Relaxed structures from a DFT study of these cases:
- P on Si's site with added H near the interface of nitrided SiO2 on the polar faces of 4H-SiC
- P on Si's site near the interface of nitrided SiO2 on the polar faces of 4H-SiC

They can include metastable forms and reference structures, such as a clean host or a free molecule. Learned potentials proposed many of the starting structures, and made any amorphous part.

A periodic cell (C83H4N13O62PSi121, charge +4), relaxed in r2SCAN:
284
Lattice="11.0972 0 0 -0.4268 11.089 0 -0.4669 -0.38 26.8402" pbc="T T T"
C 7.977 0.707 0.536
C 3.263 7.261 0.647
C 0.222 7.924 0.649
C 2.015 2.06 0.708
C 6.318 6.509 0.735
C 10.118 2.943 0.786
N 4.997 1.38 0.921
C 1.202 5.048 0.856
N 8.378 8.788 0.889
N 5.399 9.576 0.863
N 2.447 10.262 0.94
N 10.536 10.974 0.897
N 7.082 3.61 0.966
N 4.178 4.277 0.971
N 9.234 5.828 1.005
Si 7.101 10.023 1.232
Si 1.568 0.339 1.345
Si 9.713 1.145 1.288
Si 6.673 1.903 1.335
Si 3.743 2.582 1.348
Si 5.025 7.883 1.276
Si 1.993 8.591 1.329
Si 10.04 9.308 1.283
Si 0.751 3.322 1.413
Si 8.764 4.131 1.415
Si 5.824 4.766 1.426
Si 2.929 5.489 1.419
Si 8.047 7.085 1.399
Si 4.137 10.774 1.351
Si -0.169 6.23 1.455
C 1.574 0.376 3.244
C 9.68 1.13 3.202
C 6.704 1.855 3.235
C 4.979 7.768 3.182
C 1.994 8.488 3.21
C 10.127 9.229 3.2
C 7.122 10.026 3.174
C 4.138 10.734 3.245
C 3.705 2.589 3.254
C 0.737 3.33 3.287
C 8.822 4.086 3.29
C 5.845 4.825 3.296
C 2.872 5.558 3.289
C -0.129 6.283 3.308
C 7.964 7.054 3.275
Si 8.824 10.495 3.834
Si 6.269 0.146 3.872
Si 3.279 0.874 3.888
Si 0.289 1.608 3.877
Si 8.395 2.355 3.88
Si 5.415 3.088 3.893
Si 2.442 3.823 3.908
Si 10.535 4.555 3.914
Si 7.544 5.323 3.915
Si 4.57 6.058 3.899
Si 1.58 6.779 3.9
Si 9.681 7.533 3.899
Si 6.692 8.304 3.856
Si 3.706 9.02 3.866
Si 0.712 9.751 3.869
C 8.831 10.473 5.743
C 6.272 0.134 5.776
C 3.285 0.868 5.785
C 0.295 1.6 5.772
C 8.406 2.345 5.776
C 5.426 3.088 5.785
C 2.441 3.829 5.795
C 10.541 4.562 5.796
C 7.549 5.318 5.798
C 4.572 6.059 5.789
C 1.58 6.785 5.792
C 9.678 7.53 5.786
C 6.684 8.278 5.766
C 3.704 9.001 5.769
C 0.722 9.728 5.766
Si 1.58 0.366 6.392
Si 9.686 1.104 6.386
Si 6.704 1.853 6.412
Si 3.725 2.594 6.41
Si 0.733 3.328 6.404
Si 8.829 4.075 6.402
Si 5.847 4.815 6.419
Si 2.872 5.555 6.414
Si -0.132 6.291 6.405
Si 7.971 7.038 6.414
Si 4.989 7.773 6.417
Si 2.005 8.502 6.418
Si 10.111 9.247 6.403
Si 7.123 9.99 6.402
Si 4.14 10.723 6.41
C 1.578 0.36 8.276
C 9.681 1.1 8.268
C 6.699 1.859 8.304
C 3.725 2.6 8.292
C 0.728 3.331 8.288
C 8.819 4.084 8.277
C 5.839 4.818 8.31
C 2.87 5.559 8.298
C -0.141 6.302 8.284
C 7.972 7.042 8.31
C 4.983 7.774 8.313
C 2 8.507 8.32
C 10.113 9.255 8.301
C 7.122 9.991 8.3
C 4.136 10.724 8.309
Si -0.125 -0.11 8.92
Si 7.979 0.625 8.933
Si 4.993 1.363 8.94
Si 2.03 2.075 8.884
Si 10.087 2.833 8.865
Si 7.124 3.588 8.936
Si 1.159 5.087 8.891
Si 9.261 5.797 8.929
Si 6.265 6.54 8.946
Si 0.287 8.013 8.939
Si 8.406 8.766 8.936
Si 5.417 9.489 8.947
Si 2.43 10.231 8.942
Si 4.139 4.322 8.952
Si 3.282 7.274 8.958
C 10.079 2.831 10.718
C -0.117 -0.102 10.836
C 7.981 0.63 10.834
C 4.986 1.365 10.838
C 2.038 2.062 10.755
C 7.129 3.595 10.832
C 1.157 5.097 10.758
C 9.263 5.797 10.835
C 6.266 6.543 10.845
C 8.413 8.777 10.843
C 4.136 4.325 10.866
C 3.269 7.271 10.881
C 0.275 8.009 10.859
C 5.412 9.482 10.852
C 2.423 10.227 10.863
Si 0.72 3.327 11.16
Si 9.696 1.144 11.436
Si 6.693 1.874 11.449
Si 8.853 4.059 11.44
Si 7.981 7.042 11.439
Si 10.118 9.275 11.442
Si 1.582 0.386 11.457
Si 3.698 2.597 11.471
Si 5.855 4.819 11.487
Si 2.833 5.535 11.499
Si -0.132 6.263 11.483
Si 4.982 7.751 11.499
Si 1.974 8.501 11.458
Si 7.116 10.001 11.462
Si 4.145 10.729 11.462
C 0.732 3.304 12.889
C 9.718 1.166 13.34
C 6.676 1.884 13.319
C 7.995 7.064 13.307
C 3.667 2.599 13.387
C 8.893 4.045 13.36
C 5.892 4.831 13.403
C 2.81 5.512 13.444
C -0.137 6.239 13.448
C 4.952 7.724 13.424
C 1.923 8.529 13.399
C 10.163 9.316 13.412
C 7.122 10.003 13.354
C 4.143 10.714 13.359
C 1.578 0.357 13.53
Si 0.322 1.838 13.925
Si 8.391 2.36 13.943
Si 2.2 3.728 13.915
Si -0.391 4.362 13.913
Si 7.653 5.324 13.932
Si 3.705 9.003 13.938
Si 6.266 0.167 13.971
Si 3.357 0.879 14.035
Si 5.416 3.125 14.015
Si 9.675 7.552 13.962
Si 6.694 8.264 13.991
P 0.713 9.744 13.964
Si 8.793 10.575 13.974
Si 4.544 5.959 14.078
Si 1.541 6.715 14.095
C 0.716 3.287 15.22
O 7.953 5.449 15.542
H 6.707 8.25 15.471
O 8.392 2.188 15.577
O 3.499 8.956 15.563
O 8.565 10.742 15.605
N 6.3 0.412 15.709
O 3.629 0.943 15.66
O 4.527 5.685 15.713
N 9.515 7.775 15.668
N 5.362 3.106 15.767
N 0.739 9.533 15.818
N 1.592 6.845 15.87
Si 7.92 0.762 16.232
H 0.911 10.469 16.208
Si 5.056 1.469 16.332
H 0.69 3.262 16.309
Si 2.229 8.372 16.346
Si 8.968 6.307 16.452
O 10.358 5.463 16.713
Si 5.014 4.507 16.762
Si 10.368 8.757 16.761
Si 0.59 6.27 17.224
O 6.142 5.199 17.704
O 0.034 7.728 17.733
O 7.914 0.875 17.802
O 8.22 6.815 17.751
O 9.754 9.756 17.833
O 4.903 1.528 17.938
O 3.922 3.947 17.853
O 2.589 8.465 17.864
Si 6.875 6.371 18.547
O 1.173 5.688 18.619
O 5.957 7.695 18.7
O 0.323 0.652 18.814
Si 4.009 2.615 18.795
O 2.527 2.012 19.001
Si 7.619 0.412 19.322
Si 10.02 10.515 19.259
Si 2.483 8.879 19.432
O 2.095 10.444 19.399
O 6.04 10.354 19.357
Si 1.74 0.765 19.613
O 9.017 -0.2 19.818
Si 5.556 8.848 19.775
O 7.458 5.826 19.937
O 3.964 8.78 20.031
O 10.159 6.231 20.123
Si 0.695 6.381 20.064
O 1.437 7.846 20.115
O 7.414 1.768 20.162
O 4.652 2.846 20.241
O -0.364 9.815 20.562
Si 8.818 5.54 20.773
O 8.941 3.918 20.898
O 1.403 0.874 21.2
O 6.254 8.439 21.163
Si 7.934 2.732 21.374
O 1.22 5.634 21.398
Si 5.145 2.635 21.765
Si 0.209 10.668 21.851
O 6.564 3.397 21.95
O 5.429 1.081 22.153
O 8.587 6.186 22.228
O 7.575 10.45 22.167
O 8.679 1.848 22.513
Si 6.602 9.22 22.521
O 10.521 0.016 22.794
O 3.995 3.135 22.771
O 1.27 9.892 22.799
Si 8.971 0.333 23.008
Si 1.319 5.773 23
O 5.288 9.809 23.249
O 2.375 6.921 23.432
Si 5.266 0.242 23.526
Si 7.74 6.649 23.5
O 7.335 8.196 23.492
O 1.84 4.378 23.587
O 6.415 5.728 23.675
O -0.073 6.145 23.729
O 3.708 0.229 23.88
Si 3.199 3.661 24.056
Si 2.029 10.36 24.159
O 8.623 0.02 24.579
O 6.124 0.872 24.776
O 4.209 4.686 24.811
Si 5.307 5.862 24.823
O 8.653 6.566 24.823
O 4.592 7.321 24.751
Si 3.001 7.544 24.766
O 2.553 9.058 24.955
O 1.492 0.127 25.13
O 2.66 2.533 25.089
Si 10.134 6.048 25.064
O -0.057 2.169 25.199
O 8.253 2.385 25.347
Si 7.587 0.879 25.489
O 9.985 4.482 25.466
Si 1.419 1.655 25.661
Si 9.726 2.915 25.797
O 2.518 6.696 26.119
O -0.261 7.169 26.111
O 6.143 5.879 26.217
H 0.783 4.664 26.605

A periodic cell (C83H4N13O62PSi121, charge +1, net moment 1 μB), relaxed in r2SCAN:
284
Lattice="11.0972 0 0 -0.4268 11.089 0 -0.4669 -0.38 26.8402" pbc="T T T"
C 8.004 0.697 0.547
C 2.026 2.055 0.72
C 3.29 7.281 0.692
C 0.216 7.95 0.683
C 10.133 2.938 0.795
C 6.347 6.516 0.753
N 5.009 1.381 0.918
C 1.219 5.058 0.866
N 8.378 8.788 0.881
N 5.409 9.57 0.861
N 2.453 10.255 0.942
N 10.548 10.973 0.897
N 7.098 3.612 0.965
N 4.194 4.287 0.97
N 9.256 5.827 1.001
Si 7.109 10.01 1.248
Si 9.736 1.136 1.31
Si 6.687 1.905 1.338
Si 5.031 7.855 1.27
Si 1.998 8.553 1.321
Si 10.05 9.291 1.286
Si 1.579 0.325 1.362
Si 3.759 2.591 1.355
Si 0.765 3.333 1.423
Si 8.78 4.139 1.421
Si 5.844 4.779 1.429
Si 2.946 5.515 1.427
Si 8.053 7.079 1.396
Si 4.142 10.763 1.353
Si -0.154 6.253 1.462
C 9.685 1.141 3.213
C 6.711 1.864 3.234
C 4.994 7.781 3.19
C 1.994 8.504 3.221
C 10.126 9.246 3.203
C 7.13 10.036 3.18
C 4.143 10.742 3.243
C 1.577 0.385 3.25
C 3.712 2.599 3.254
C 0.745 3.341 3.291
C 8.831 4.095 3.292
C 5.855 4.835 3.296
C 2.882 5.569 3.294
C -0.119 6.295 3.313
C 7.981 7.065 3.272
Si 6.698 8.306 3.848
Si 8.838 10.495 3.835
Si 6.276 0.149 3.866
Si 3.286 0.878 3.881
Si 0.299 1.613 3.88
Si 8.406 2.362 3.88
Si 5.425 3.097 3.887
Si 2.453 3.836 3.906
Si 10.546 4.569 3.913
Si 7.556 5.337 3.91
Si 4.583 6.072 3.894
Si 1.591 6.795 3.897
Si 9.69 7.548 3.894
Si 3.71 9.015 3.85
Si 0.721 9.746 3.863
C 8.833 10.495 5.746
C 6.271 0.153 5.771
C 3.284 0.889 5.778
C 0.295 1.621 5.774
C 8.406 2.366 5.777
C 5.427 3.107 5.78
C 2.443 3.848 5.793
C 10.544 4.583 5.796
C 7.553 5.339 5.793
C 4.576 6.079 5.785
C 1.583 6.806 5.791
C 9.685 7.553 5.783
C 6.691 8.298 5.76
C 3.706 9.02 5.762
C 0.722 9.751 5.765
Si 1.577 0.386 6.384
Si 9.683 1.126 6.38
Si 6.699 1.874 6.402
Si 3.723 2.614 6.399
Si 0.73 3.35 6.395
Si 8.828 4.1 6.392
Si 5.847 4.838 6.403
Si 2.871 5.579 6.4
Si -0.133 6.321 6.394
Si 7.975 7.066 6.398
Si 4.989 7.801 6.4
Si 2.002 8.53 6.402
Si 10.113 9.274 6.394
Si 7.125 10.016 6.386
Si 4.135 10.748 6.393
C 1.576 0.387 8.275
C 9.679 1.128 8.267
C 6.693 1.883 8.3
C 3.724 2.623 8.286
C 0.727 3.356 8.282
C 8.819 4.111 8.27
C 5.839 4.841 8.295
C 2.868 5.585 8.286
C -0.142 6.332 8.276
C 7.975 7.069 8.296
C 4.983 7.805 8.298
C 1.995 8.538 8.306
C 10.112 9.282 8.298
C 7.122 10.022 8.286
C 4.128 10.755 8.295
Si -0.128 -0.08 8.913
Si 7.975 0.657 8.923
Si 4.986 1.387 8.935
Si 2.025 2.104 8.875
Si 10.083 2.862 8.855
Si 7.122 3.614 8.918
Si 4.135 4.349 8.93
Si 1.15 5.115 8.871
Si 9.258 5.828 8.914
Si 6.265 6.568 8.914
Si 3.271 7.308 8.931
Si 0.286 8.044 8.931
Si 8.401 8.798 8.917
Si 5.413 9.534 8.914
Si 2.425 10.258 8.935
C 2.03 2.097 10.748
C 10.072 2.865 10.711
C 1.144 5.13 10.735
C -0.125 -0.066 10.83
C 7.972 0.674 10.832
C 7.126 3.626 10.815
C 4.132 4.354 10.845
C 9.259 5.831 10.825
C 6.265 6.575 10.807
C 3.255 7.312 10.848
C 8.4 8.813 10.823
C 5.407 9.542 10.806
C 4.974 1.39 10.851
C 0.272 8.045 10.858
C 2.415 10.258 10.866
Si 0.714 3.362 11.145
Si 9.69 1.179 11.428
Si 8.847 4.095 11.426
Si 5.852 4.853 11.449
Si 7.973 7.077 11.41
Si 4.981 7.811 11.404
Si 10.104 9.307 11.43
Si 7.106 10.043 11.437
Si 1.576 0.422 11.459
Si 6.679 1.916 11.45
Si 3.689 2.631 11.461
Si 2.826 5.572 11.453
Si -0.133 6.299 11.473
Si 1.97 8.537 11.482
Si 4.13 10.745 11.477
C 0.714 3.348 12.875
C 9.701 1.21 13.338
C 6.645 1.946 13.336
C 7.981 7.103 13.281
C 4.967 7.827 13.259
C 7.102 10.058 13.333
C 3.651 2.64 13.385
C 8.878 4.089 13.357
C 5.896 4.868 13.368
C 2.786 5.555 13.371
C -0.15 6.278 13.449
C 10.129 9.349 13.367
C 4.116 10.717 13.418
C 1.562 0.404 13.489
C 1.902 8.572 13.451
Si 4.552 6.09 13.819
Si 0.318 1.873 13.91
Si 8.376 2.405 13.938
Si 2.185 3.778 13.89
Si -0.402 4.405 13.902
Si 7.64 5.374 13.917
Si 9.657 7.596 13.946
Si 6.671 8.31 13.924
Si 6.242 0.214 13.963
Si 3.325 0.912 14.03
Si 5.369 3.209 14.037
Si 3.695 8.959 13.999
P 0.649 9.805 14.013
Si 8.779 10.608 13.955
Si 1.53 6.747 14.107
C 0.706 3.328 15.201
H 6.623 8.261 15.405
O 7.901 5.51 15.536
O 8.378 2.243 15.581
O 3.7 8.494 15.593
O 8.511 10.776 15.582
N 6.279 0.503 15.699
O 3.605 0.992 15.665
N 9.487 7.812 15.654
N 0.402 9.795 15.672
N 5.225 3.245 15.819
N 1.701 6.583 15.863
Si 7.908 0.808 16.215
H 1.122 10.288 16.198
Si 5.027 1.539 16.315
H 0.688 3.311 16.29
Si 8.93 6.37 16.437
O 4.22 5.916 16.531
Si 3.212 7.201 16.475
O 10.311 5.527 16.71
Si 10.426 8.82 16.679
Si 4.92 4.521 17.022
Si 0.591 6.29 17.175
O 0.179 7.804 17.616
O 7.943 0.873 17.791
O 8.174 6.824 17.76
O 4.983 1.488 17.929
O 6.207 5.068 17.854
O 2.97 7.787 17.94
O 9.66 9.611 17.856
O 3.906 3.839 18.099
O 1.095 5.633 18.587
Si 6.876 6.348 18.596
O 5.893 7.635 18.733
O 0.271 0.504 18.838
O 2.563 1.713 18.88
Si 4.007 2.415 18.859
O 1.983 10.108 18.892
Si 7.618 0.368 19.284
Si 2.549 8.622 19.253
O 6.032 10.318 19.293
Si 9.963 10.361 19.258
Si 1.78 0.434 19.425
O 8.984 -0.271 19.826
Si 5.527 8.84 19.772
O 7.465 5.889 20.012
Si 0.686 6.301 20.048
O 3.935 8.866 20.048
O 7.387 1.705 20.147
O 10.148 6.196 20.132
O 1.47 7.74 20.082
O 4.567 2.568 20.335
O -0.425 9.647 20.568
O 8.905 3.861 20.814
Si 8.825 5.492 20.788
O 1.667 0.468 21.049
O 6.24 8.456 21.156
Si 7.911 2.685 21.338
O 1.194 5.572 21.403
Si 5.147 2.509 21.832
Si 0.244 10.503 21.81
O 6.536 3.345 21.908
O 5.514 0.989 22.246
O 7.633 10.403 22.182
O 8.636 6.025 22.286
O 8.668 1.83 22.488
Si 6.654 9.177 22.527
O 10.579 0.089 22.658
O 4.01 3.03 22.827
O 1.194 9.754 22.886
Si 9.022 0.327 22.982
Si 1.313 5.731 23.011
O 5.366 9.726 23.325
O 2.373 6.874 23.435
O 7.422 8.116 23.42
Si 7.765 6.557 23.518
Si 5.297 0.141 23.604
O 1.856 4.326 23.566
O 6.413 5.68 23.671
O -0.072 6.101 23.745
O 3.718 0.114 23.864
Si 3.204 3.621 24.081
Si 2.016 10.278 24.194
O 8.688 0.021 24.558
O 4.598 7.289 24.698
O 6.149 0.788 24.84
O 4.221 4.651 24.799
Si 5.313 5.838 24.834
O 8.65 6.504 24.847
Si 2.999 7.47 24.796
O 2.556 8.993 24.988
O 1.506 0.098 25.137
O 2.663 2.492 25.102
Si 10.149 6.03 25.106
O -0.051 2.127 25.204
O 8.272 2.355 25.344
Si 7.637 0.838 25.514
O 10.007 4.446 25.461
Si 1.422 1.621 25.689
Si 9.742 2.892 25.815
O 2.544 6.635 26.121
O -0.265 7.137 26.116
O 6.152 5.856 26.208
H 0.802 4.682 26.616

A periodic cell (C83H4N13O62PSi121), relaxed in r2SCAN:
284
Lattice="11.0972 0 0 -0.4268 11.089 0 -0.4669 -0.38 26.8402" pbc="T T T"
C 7.987 0.709 0.543
C 2.026 2.065 0.722
C 3.287 7.289 0.691
C 0.21 7.954 0.676
C 10.131 2.945 0.797
C 6.34 6.522 0.752
N 5.005 1.387 0.92
C 1.218 5.065 0.866
N 8.374 8.795 0.881
N 5.405 9.574 0.862
N 2.45 10.259 0.942
N 10.544 10.979 0.896
N 7.094 3.617 0.967
N 4.193 4.293 0.972
N 9.252 5.832 0.999
Si 7.103 10.016 1.249
Si 9.729 1.143 1.307
Si 6.681 1.912 1.345
Si 5.027 7.86 1.275
Si 1.995 8.558 1.322
Si 10.046 9.296 1.287
Si 1.577 0.332 1.363
Si 3.758 2.597 1.361
Si 0.764 3.34 1.426
Si 8.777 4.144 1.424
Si 5.842 4.785 1.434
Si 2.945 5.522 1.429
Si 8.049 7.084 1.396
Si 4.139 10.767 1.357
Si -0.157 6.258 1.46
C 1.577 0.389 3.249
C 9.682 1.145 3.211
C 6.709 1.869 3.237
C 4.993 7.784 3.193
C 1.993 8.507 3.222
C 10.125 9.249 3.203
C 7.128 10.04 3.18
C 4.142 10.745 3.245
C 3.713 2.603 3.257
C 0.745 3.346 3.291
C 8.83 4.1 3.292
C 5.855 4.84 3.299
C 2.882 5.574 3.295
C -0.12 6.299 3.311
C 7.979 7.068 3.272
Si 8.836 10.498 3.839
Si 6.276 0.153 3.872
Si 3.287 0.881 3.887
Si 0.298 1.617 3.881
Si 8.405 2.366 3.883
Si 5.426 3.103 3.895
Si 2.453 3.841 3.91
Si 10.545 4.574 3.916
Si 7.556 5.341 3.916
Si 4.583 6.075 3.902
Si 1.59 6.798 3.902
Si 9.688 7.55 3.898
Si 6.698 8.309 3.853
Si 3.71 9.018 3.857
Si 0.721 9.748 3.866
C 8.834 10.496 5.746
C 6.275 0.155 5.773
C 3.29 0.89 5.78
C 0.297 1.624 5.771
C 8.409 2.369 5.777
C 5.432 3.112 5.784
C 2.446 3.85 5.793
C 10.544 4.587 5.794
C 7.554 5.341 5.797
C 4.579 6.08 5.79
C 1.585 6.806 5.792
C 9.685 7.552 5.785
C 6.693 8.299 5.764
C 3.71 9.019 5.766
C 0.725 9.751 5.764
Si 1.58 0.387 6.386
Si 9.686 1.128 6.383
Si 6.705 1.878 6.41
Si 3.728 2.618 6.402
Si 0.731 3.355 6.397
Si 8.83 4.102 6.401
Si 5.85 4.843 6.418
Si 2.873 5.58 6.409
Si -0.132 6.321 6.402
Si 7.975 7.066 6.411
Si 4.993 7.801 6.412
Si 2.006 8.528 6.411
Si 10.114 9.274 6.399
Si 7.126 10.016 6.396
Si 4.141 10.746 6.402
C 1.582 0.389 8.265
C 9.684 1.128 8.262
C 6.703 1.885 8.302
C 3.735 2.628 8.279
C 0.729 3.364 8.277
C 8.823 4.112 8.277
C 5.845 4.846 8.312
C 2.874 5.585 8.29
C -0.139 6.33 8.28
C 7.976 7.064 8.306
C 4.991 7.799 8.308
C 2.004 8.531 8.309
C 10.114 9.28 8.292
C 7.122 10.017 8.292
C 4.14 10.748 8.3
Si -0.123 -0.082 8.913
Si 7.983 0.651 8.926
Si 4.994 1.388 8.932
Si 2.032 2.112 8.862
Si 10.089 2.861 8.859
Si 7.127 3.616 8.934
Si 4.14 4.353 8.945
Si 1.159 5.122 8.885
Si 9.263 5.829 8.932
Si 0.288 8.043 8.937
Si 8.404 8.793 8.926
Si 5.417 9.517 8.943
Si 2.43 10.256 8.935
Si 6.27 6.572 8.95
Si 3.287 7.302 8.952
C 2.043 2.115 10.711
C 10.082 2.862 10.711
C 1.159 5.142 10.749
C -0.116 -0.07 10.813
C 7.983 0.658 10.826
C 4.986 1.389 10.833
C 7.132 3.624 10.832
C 9.267 5.829 10.842
C 0.274 8.042 10.845
C 8.403 8.803 10.814
C 5.41 9.51 10.85
C 2.423 10.255 10.841
C 4.141 4.362 10.859
C 6.272 6.577 10.857
C 3.277 7.299 10.862
Si 0.729 3.368 11.139
Si 1.593 0.438 11.432
Si 9.706 1.167 11.426
Si 6.695 1.897 11.44
Si 3.697 2.63 11.448
Si 8.861 4.088 11.441
Si 10.107 9.304 11.44
Si 5.859 4.851 11.484
Si 2.835 5.577 11.497
Si -0.125 6.309 11.495
Si 7.992 7.083 11.452
Si 4.975 7.783 11.512
Si 1.975 8.527 11.471
Si 7.119 10.023 11.451
Si 4.132 10.746 11.461
C 0.733 3.368 12.865
C 9.726 1.194 13.333
C 6.68 1.906 13.311
C 8.011 7.107 13.33
C 10.123 9.345 13.331
C 7.118 10.033 13.342
C 1.601 0.463 13.351
C 3.68 2.644 13.36
C 8.897 4.073 13.366
C 5.898 4.863 13.402
C 1.929 8.544 13.355
C 4.129 10.729 13.363
C 2.808 5.554 13.451
C -0.133 6.284 13.465
C 4.942 7.761 13.457
Si 6.256 0.179 13.943
Si 0.359 1.864 13.862
Si 8.402 2.378 13.938
Si 2.209 3.768 13.889
Si -0.376 4.406 13.909
Si 7.661 5.364 13.926
Si 3.329 0.917 13.979
Si 5.419 3.151 13.989
Si 9.704 7.631 14.014
Si 6.692 8.299 13.992
Si 3.639 9.02 13.99
P 0.7 9.851 13.988
Si 8.815 10.578 13.953
Si 4.541 5.988 14.079
Si 1.541 6.788 14.131
C 0.748 3.294 15.185
O 7.94 5.482 15.539
H 6.725 8.305 15.474
O 3.617 0.978 15.616
O 8.381 2.19 15.579
O 3.392 8.974 15.617
O 8.572 10.746 15.594
N 6.3 0.409 15.686
N 5.363 3.104 15.747
O 4.524 5.675 15.719
N 9.608 7.78 15.752
N 1.566 6.828 15.934
Si 7.923 0.746 16.207
Si 5.052 1.461 16.28
H 0.735 3.246 16.273
Si 9.017 6.288 16.438
H 0.945 10.35 16.509
O 10.352 5.33 16.641
Si 2.217 8.349 16.553
Si 4.983 4.478 16.747
N 0.873 9.4 16.834
Si 10.455 8.645 17.035
Si 0.581 6.119 17.226
O 6.095 5.142 17.734
O 7.918 0.821 17.789
O 3.881 3.877 17.825
O 8.241 6.692 17.767
O 4.935 1.493 17.898
O -0.129 7.398 17.946
O 2.908 8.055 17.977
O 9.526 9.469 18.078
Si 6.887 6.297 18.541
O 1.174 5.482 18.626
Si 3.976 2.526 18.737
O 6.001 7.643 18.723
O 0.356 0.411 18.784
O 2.533 1.819 18.892
Si 7.636 0.394 19.315
Si 9.975 10.385 19.333
Si 2.601 8.676 19.44
O 2.188 10.243 19.37
O 6.106 10.286 19.394
Si 1.796 0.543 19.526
Si 5.619 8.777 19.816
O 9.065 -0.053 19.896
O 7.443 5.743 19.945
Si 0.699 6.261 20.03
O 7.325 1.749 20.137
O 1.482 7.711 20.125
O 4.555 2.768 20.216
O 10.161 6.112 20.168
O 4.044 8.698 20.171
O -0.42 9.724 20.669
Si 8.8 5.471 20.788
O 8.899 3.846 20.93
O 1.49 0.737 21.12
O 6.371 8.37 21.18
Si 7.853 2.685 21.365
O 1.213 5.546 21.405
Si 5.069 2.593 21.736
O 6.481 3.375 21.91
Si 0.225 10.639 21.869
O 5.397 1.055 22.149
O 8.555 6.14 22.23
O 7.702 10.339 22.2
O 8.56 1.793 22.52
Si 6.669 9.159 22.543
O 3.921 3.099 22.739
O 10.575 0.146 22.785
O 1.248 9.863 22.856
Si 9.001 0.32 23.023
Si 1.285 5.744 23.002
O 5.346 9.795 23.21
O 2.337 6.895 23.435
Si 5.288 0.208 23.523
Si 7.725 6.574 23.524
O 1.803 4.357 23.625
O 7.325 8.127 23.555
O 6.397 5.659 23.671
O -0.112 6.123 23.715
O 3.736 0.168 23.896
Si 3.17 3.635 24.054
Si 2.042 10.32 24.198
O 8.658 0.006 24.593
O 4.583 7.283 24.669
O 6.16 0.843 24.756
O 4.207 4.639 24.783
Si 5.292 5.831 24.826
O 8.632 6.47 24.836
Si 2.987 7.484 24.784
O 2.569 9.015 24.966
O 2.66 2.492 25.077
Si 10.138 6.033 25.093
O 1.517 0.102 25.161
O -0.052 2.127 25.211
O 8.274 2.367 25.345
Si 7.612 0.861 25.508
O 10.024 4.449 25.46
Si 1.425 1.631 25.692
Si 9.744 2.899 25.819
O 2.539 6.658 26.118
O -0.281 7.144 26.106
O 6.124 5.858 26.205
H 0.802 4.688 26.616
